Simulation summary

ZrPtNi3Pd (No. 160) by DFT (r2SCAN) → cell volume per atom 14 Å³ per atom
Ba2SiS4 (P21/m), neutral Si vacancy, 28-atom cell by PBE0 → calculated width of the largest electronic gap close to EF 3.448 eV, calculated ε(lowest unoccupied) − ε(highest occupied) 3.448 eV
Sr2IrPt3Ga4 (No. 115), neutral Ga-on-Pt antisite (4-fold site), 30-atom host supercell by DFT (r2SCAN) → D(E) averaged from about 0.4 eV below to about 0.4 eV above EF 0.443 states/eV per atom
La2Pd2SiAs (No. 187) by DFT (PBEsol) → calculated E_gap 0.0 eV
SrMg7Al5 (No. 8), neutral Mg-on-Al antisite (12-fold site), relative to the pure elements, supercell of 26 atoms by optPBE-vdW (remark: doubtful: it includes the strain energy of another functional's geometry) → formation enthalpy 0.1 eV
MnGa12 (No. 204) by MACE-MPA-0 (machine-learned potential) → polycrystalline P-wave velocity 3.416 km/s, transverse sound velocity vt of the polycrystalline aggregate 1.697 km/s, θD from the mean sound velocity 218.0 K
stannite Cu2CdSnS4 (I-42m), Na substituting for Sn, 1 in 4 by DFT (PBEsol) (remark: doubtful) → total spin magnetic moment of the cell 0.929 μB
Zr3Ti2TaN6 (No. 12), (010) face, film 14.0 angstroms in thickness by r2SCAN+SOC (remark: doubtful: it includes the strain energy of another functional's geometry) → specific surface energy 2.6 J/m²
Gd2B3C2 (No. 65), (010) face, film 6.8 angstroms in thickness by hybrid DFT (HSE06) → work function φ 5.6 eV
Mo4Ni3 (No. 191) by DFT (PBEsol) → formation enthalpy 0.0 eV/atom
Ca2Cu4Zn3Al (No. 115), neutral Cu-on-Zn antisite (4-fold site), 30-atom host supercell by DFT (PBEsol) → D(E) averaged from about 0.4 eV below to about 0.4 eV above EF 0.440 states/eV per atom
CeAgSi2 (Cmcm), (100) surface, 8.3 Å film by DFT (PBEsol) → mean NN distance 2.535 Å, film thickness t from the outermost nuclear positions 6.359 Å, separation of the closest pair of atoms 2.307 Å